crystal, space group, system, theory, remark, result
Ag3BiTe4, "C2/m, No. 12", -, r²SCAN, -, formation energy from the elements -0.10 eV/atom
NbMoN, P4/nmm, +1% biaxial strain in the (001) plane, LDA, -, volume 12.3 Å³/atom
RuIrNi2Al4, "Pmm2, No. 25", -, MACE-MPA-0 (machine-learned potential), -, formation energy from the elements -0.75 eV/atom
Na2MgZnSTe2, "Cm, No. 8", -, r²SCAN, -, D_calc 3.697 g/cm^3; average nearest-neighbor distance 2.592 angstrom; cell parameter a 14.05 angstrom; lattice parameter b 4.269 angstrom; c 7.450 angstrom; conventional unit-cell parameter β 121.8 deg
Na2LiO9, "Imm2, No. 44", -, SevenNet-0 (machine-learned potential), doubtful: it relaxed to a cell whose proportions differ from the given one's by over 8%, K0 25 GPa
BaCaCu4Si4, Cmmm, -, HSE06, -, formation energy from the elements -0.28 eV/atom
In2GaSbAs2, "I-4m2, No. 119", -, PBEsol, -, Hill-averaged shear modulus GH 25.79 GPa; VRH Young's modulus 66.64 GPa; single-crystal elastic constant C11 91.97 GPa; single-crystal elastic constant C12 26.82 GPa; single-crystal elastic constant C13 41.59 GPa; single-crystal elastic constant C33 76.64 GPa
TaCuAl, "P-62m, No. 189", lattice parameters set to TaIrAl values, r²SCAN+rVV10, -, N(E) within ~0.2 eV of EF 0.694 states/eV per atom
MgZn5O6, "P-3m1, No. 164", -, MACE-MPA-0 (machine-learned potential), -, formation energy from the elements -1.67 eV/atom
SbF3, Ama2, -, r²SCAN+D3(BJ), -, lowest Γ-point phonon frequency excluding acoustic modes (imaginary reported as negative) 63.73 cm^-1
Pb4CdS3Se2, "I4mm, No. 107", -, PBEsol, -, formation energy from the elements -0.53 eV/atom
SrMgO2, "P4/nmm, No. 129", -, AM05, doubtful, harmonic average of the effective mass of holes over crystal directions 1.429 mₑ